Cr5LiSe8 (R3m)
functional: r2SCAN
E_f: -0.8 eV per atom

Mn3SeS2 (Immm)
functional: r2SCAN
calculated E_g^dir: 1.68 eV

NiCsO2 (C2/c)
functional: r2SCAN+U
density: 4.21 g/cc
formation energy ΔE_cp relative to the most competing phases: 10 meV atom⁻¹

BeYCsSe3 (Cmcm)
functional: HSE06
magnetic moment per atom: 0.0 μ_B/atom

Mg2Li2BN3 (P-4m2)
functional: r2SCAN
magnetic moment per atom: 0.0 μ_B/atom

Hg3AuCa4 (P4/mmm)
functional: r2SCAN
density: 7.74 g/cc
formation energy ΔE_cp relative to the most competing phases: 15 meV atom⁻¹
cohesive energy: 2.29 eV per atom
density of states at the Fermi level: 0.55 per eV per atom

Pt2AuB2 (P63/mmc), no spin
functional: r2SCAN
E_f: 0.1 eV per atom

Mn2BaLi2As3 (Cmc2_1)
functional: r2SCAN
E_f: -0.8 eV per atom

cesium manganese tribromide (Pm-3m)
functional: r2SCAN+U+rVV10
magnetic moment per atom: 0.0 μ_B/atom

MoP2O7 (C2), element: Li
functional: r2SCAN+U
average binding energy of interstitial Li: 3.67 eV per atom
average lithium insertion voltage: 3.67 V
volume increase of the Li-filled structure relative to the unfilled host: 3.1 %
incorporated Li content x (atoms/f.u.): 1
E_hull of the Li-filled phase (that phase excluded from the hull): 9 meV atom⁻¹

TaMn2As2F3 (Cm)
functional: r2SCAN+rVV10
maximum magnetic moment on an individual atom: 3.77 μ_B
J_s: 0.00 T
magnetic energy difference ΔE = E_other − E_FM (lowest-energy other order): -383.2 meV per magnetic atom

Pb2MnTeO6 (R3)
functional: r2SCAN+U
average volume per atom: 13 Å^3/atom

VAuF6 (P2/m)
functional: r2SCAN+U
average volume per atom: 16 Å^3/atom

Mg5ZnAs4 (P3m1)
functional: r2SCAN+rVV10
average volume per atom: 20 Å^3/atom

vanadium(III) oxyfluoride (Pmmn)
functional: r2SCAN+rVV10
magnetic moment per atom: 0.0 μ_B/atom

PdThGe (P6_3mc)
functional: r2SCAN
magnetic moment per atom: 0.0 μ_B/atom